A slab model of the (100) surface of K2MgGeSe4 (~12 Å thick, indexed on the ordered crystal's axes, outermost Se replaced by S) was studied in r2SCAN meta-GGA, where its CBM depth below vacuum equals 3.30 eV. Within HSE06 hybrid DFT, the RbAgO2 (100) surface in Cmcm (slab thickness = 7.0 Å) is found to have a CBM depth below vacuum of 2.81 eV.